Mg2NiP in Amm2, orthorhombic
functional: r2SCAN meta-GGA
zz component of the Ni electric-field-gradient tensor in its principal axis system: -2.81 ×10²¹ V/m²
nickel electric field gradient (EFG) asymmetry parameter: 0.92
magnitude of the Ni quadrupole coupling constant: 11.0 MHz
highest zero-field quadrupole resonance frequency of the Ni nuclei: 6.23 MHz
zz component of the P electric-field-gradient tensor in its principal axis system: 1.26 ×10²¹ V/m²
phosphorus electric field gradient (EFG) asymmetry parameter: 0.72

MgIn8 in I4/mmm, tetragonal
functional: r2SCAN meta-GGA
zz component of the Mg electric-field-gradient tensor in its principal axis system: 0.05 ×10²¹ V/m²
magnesium electric field gradient (EFG) asymmetry parameter: 0.00
magnitude of the Mg quadrupole coupling constant: 0.241 MHz
highest zero-field quadrupole resonance frequency of the Mg nuclei: 0.072 MHz

Sc4Zn3Si in R-3m, rhombohedral
functional: r2SCAN meta-GGA
zz component of the Si electric-field-gradient tensor in its principal axis system: -0.34 ×10²¹ V/m²
silicon electric field gradient (EFG) asymmetry parameter: 0.00

VMnB in P-62m
functional: r2SCAN meta-GGA
zz component of the V electric-field-gradient tensor in its principal axis system: 1.77 ×10²¹ V/m²
vanadium electric field gradient (EFG) asymmetry parameter: 0.11
magnitude of the V quadrupole coupling constant: 2.22 MHz
highest zero-field quadrupole resonance frequency of the V nuclei: 0.476 MHz
zz component of the Mn electric-field-gradient tensor in its principal axis system: 4.39 ×10²¹ V/m²
manganese electric field gradient (EFG) asymmetry parameter: 0.73